DFT results

crystal; symmetry; method; result
La2GeWO8; I-4; r2SCAN meta-GGA; "mean Bader charge (La) 2.26 e; mean Bader charge (Ge) 2.43 e; mean Bader charge (W) 3.03 e; mean Bader charge (O) -1.25 e"
Y2Ir3GaSi4; No. 115; r2SCAN meta-GGA; "mean Bader charge (Y) 1.79 e; mean Bader charge (Ir) -2.29 e; mean Bader charge (Ga) 0.19 e; mean Bader charge (Si) 0.77 e"
NaGdCu6O8; No. 200; r²SCAN+U; "mean Bader charge (Na) 0.88 e; mean Bader charge (Gd) 2.12 e; mean Bader charge (Cu) 1.06 e; mean Bader charge (O) -1.17 e"
C14H12N2O6; No. 14; r²SCAN+rVV10; "mean Bader charge (C) 0.18 e; mean Bader charge (H) 0.10 e; mean Bader charge (O) -0.72 e; mean Bader charge (N) 0.33 e"
CaNbN2; No. 166; r2SCAN meta-GGA; "mean Bader charge (Ca) 1.38 e; mean Bader charge (Nb) 2.15 e; mean Bader charge (N) -1.77 e"
Ba2ScO3Cl; No. 129; r2SCAN meta-GGA; "mean Bader charge (Ba) 1.54 e; mean Bader charge (Sc) 2.01 e; mean Bader charge (O) -1.43 e; mean Bader charge (Cl) -0.82 e"
SbO2(OH); Fdd2; r2SCAN meta-GGA; "mean Bader charge (Sb) 3.16 e; mean Bader charge (O) -1.26 e; mean Bader charge (H) 0.63 e"
In3Sn2GeTe6; No. 12; r²SCAN+rVV10; "mean Bader charge (In) 0.67 e; mean Bader charge (Sn) 0.67 e; mean Bader charge (Ge) 0.43 e; mean Bader charge (Te) -0.63 e"
CsAcGeO4; P21/m; r2SCAN meta-GGA; "mean Bader charge (Cs) 0.88 e; mean Bader charge (Ac) 2.31 e; mean Bader charge (Ge) 2.33 e; mean Bader charge (O) -1.38 e"
TaAsO4; No. 7; r2SCAN meta-GGA; "mean Bader charge (Ta) 3.01 e; mean Bader charge (As) 1.90 e; mean Bader charge (O) -1.23 e"
Ba2MoF8; No. 12; r²SCAN+U; "mean Bader charge (Ba) 1.75 e; mean Bader charge (Mo) 2.64 e; mean Bader charge (F) -0.77 e"
Pb2B5O9I; No. 34; r2SCAN meta-GGA; "mean Bader charge (Pb) 1.40 e; mean Bader charge (B) 2.43 e; mean Bader charge (O) -1.61 e; mean Bader charge (I) -0.48 e"